DFT results

At the RPBE level, interstitial N at the asymmetric 52.2° grain boundary (3 -4 0)/(2 -11 10) (Σ75) in bcc Mo (site ranked 1 of 147 from the most stable by a learned potential, 0.67 solute atoms per nm²) (remark: not checked against measurements) shows a segregation energy, E_seg = E(segregated) − E(most stable site in bulk Mo) of -1.94 eV.